Zr2Si2SbTe [P21/m]; r2SCAN; bulk modulus: 102 GPa
BiK2Se3Tl(110) [P213]; r2SCAN+rVV10 (remark: perhaps lowered by a distortion); surface energy: 0.35 J/m²
O7P2Th [P1]; r2SCAN; net moment: 0.00 μB per atom
As2O10Ti2Zn [P21/c]; r2SCAN+rVV10, averaged at 300 K; mean hole mass: 3.88 mₑ
Lu15O48TaTcW7 [P1]; r2SCAN; largest atomic moment: 1.71 μB
Ga6Li4NaTi4 [P4/mmm], no spin; r2SCAN+rVV10; density: 4.11 g/cm³; cohesive energy: 3.40 eV/atom; states at Fermi level: 0.426 per eV per atom
Cd11HLi18S39SbSn9 [P1]; r2SCAN; density: 3.46 g/cm³; energy above competing phases: 26 meV/atom; cohesive energy: 3.35 eV/atom
C8PtRu2W9 [P-6m2]; r2SCAN; bulk modulus: 363 GPa
BGe6In8O28P [P1]; HSE06; theoretical band gap: 3.42 eV
NaPtIr2Te6 [P-31m], (0001) surface, slab: large; RPBE (remark: relaxed again to a c axis 14% longer than its try's); adsorption energy of OH by RPBE: 0.41 eV; adsorption energy of OOH by RPBE: 3.69 eV; adsorption energy of OH less that of OOH by RPBE: -3.29 eV
CoP2Ru(10-12) [P63/mmc], no spin; r2SCAN (remark: perhaps lowered by a distortion); surface energy: 1.06 J/m²
Al5GaO9 [C2/m]; HSE06; theoretical least direct gap: 6.17 eV; theoretical band gap with spin-orbit coupling: 5.99 eV
Al6F19 [P1]; HSE06; theoretical band gap: 6.73 eV
ZrTiSn2O6 [R3]; r2SCAN; volume: 17.1 Å³ per atom
CaO4ScTb [Pnma]; HSE06 (remark: 4f levels left out); theoretical least direct gap: 5.01 eV; theoretical band gap with spin-orbit coupling: 5.00 eV
Bi8CuLi7Ni8 [Fm-3m]; r2SCAN+rVV10; bulk modulus: 57 GPa
VW(110) [Imma]; r2SCAN; surface energy: 3.46 J/m²
CuAu-I AlAs2In, H interstitial; r2SCAN, against HSE06's band edges; defect's donor level, below the conduction-band bottom: 0.63 eV; defect's deepest level, from the nearer band edge: 0.63 eV; defect's acceptor level, above the valence-band top: 0.82 eV; formation energy of interstitial H⁺ at the valence-band top: 1.19 eV
Ge2Y3 [R-3]; PBEsol; energy of formation: -0.85 eV per atom
Be12Cu8Sc4Zn3Zr2 [I4/mmm]; LDA; density: 5.70 g/cm³; energy above competing phases: 20 meV/atom; states at Fermi level: 0.38 per eV per atom
Ac2NaO6Sb [P21/c]; HSE06; theoretical band gap: 5.32 eV
Hg2Pd5Sb [P4/mmm]; r2SCAN; theoretical band gap: 0.00 eV
olivine-type Al2BeO4(010); r2SCAN+U (remark: may be polar); surface energy: 2.80 J/m²
InAlO3 [P63/mmc]; HSE06; energy of formation: -2.36 eV per atom